Simulation summary

DFT-r2SCAN gives an O atom (bonded to 1 Ga and 2 Zn; 3.41 Å from the defect) at interstitial H (charge +1; as a hydroxyl; nearest metals Zn at 2.4 Å, Zn at 2.4 Å, Zn at 2.7 Å, In at 2.8 Å and Ga at 2.9 Å) in amorphous InGaZnO4 of low density (5.24 g/cm³) (remark: such values missed their lab check; a learned potential made the glass; includes a lasting rearrangement of the glass; the sign means little, as η is near 1) an electric quadrupole coupling constant C_Q of the O-17 nucleus of -4.04 MHz and a η<sub>Q</sub> of 0.94.

DFT-HSE06 predicts that near-interface O vacancy in Al<sub>2</sub>SiO<sub>5</sub>/GaN(0001) (4.0 Å deep in amorphous Al<sub>2</sub>SiO<sub>5</sub>, from the Ga-face GaN(0001) interface (no. 1), at a site with bonds to 2 Al and 1 Si) (remark: one site in one model; this method missed its lab check) has an isotropic 27Al hyperfine parameter at the most spin-polarized atom in charge state +1 of 1498.3 MHz.

r2SCAN+rVV10 gives a Mg adatom on Ta(110) (remark: this method missed its lab check on metal adatoms) an adsorption energy relative to the free atom (negative = bound) of -2.382 eV.

r2SCAN+rVV10//rev-vdW-DF2 predicts that SiCl<sub>2</sub>OCH<sub>3</sub>_ad → CH<sub>3</sub>O_ad + SiCl<sub>2</sub>_ad on ZrSi<sub>2</sub>(021) (Si-term., c < a < b) (remark: not checked against measurements) has an energy change of the surface reaction, each species adsorbed on its own of -0.19 eV.